DFT results

According to PBEsol on HSE06 geometries, Os replacing Ga in hexagonal GaN (charge +3, spin 1, about C3v symmetry, nucleus: Ga with 4 N at 1.92 to 2.08 Å, 3.29 Å from the atom with the most spin, mean of 3 alike) has a ⁶⁹Ga quadrupolar coupling constant C<sub>Q</sub> of 40.7 MHz and a spin density integrated over the atom's Voronoi cell of 0.016 electrons. According to HSE06 hybrid DFT, the Ca–Li complex (Ca<sub>Ga</sub>–Li<sub>Ga</sub>) in beta-Ga<sub>2</sub>O<sub>3</sub> (charge 0, spin 1/2, on the Ga site with 4 O at a mean 1.84 Å and the Ga site with 6 O at a mean 2.00 Å, about C1 symmetry, nucleus: Ga with 6 O at 1.92 to 2.18 Å, 2.18 Å from the atom with the most spin) has a ⁶⁹Ga quadrupolar coupling constant C<sub>Q</sub> of 18.9 MHz, an asymmetry parameter η of 0.52, a spin density integrated over the atom's Voronoi cell of -0.001 electrons, a s contribution to the site's PAW-sphere spin magnetisation of -0.001 electrons, a N<sub>p</sub>↑ − N<sub>p</sub>↓ in the atom's PAW sphere of -0.001 electrons and a d contribution to the site's PAW-sphere spin magnetisation of 0.001 electrons.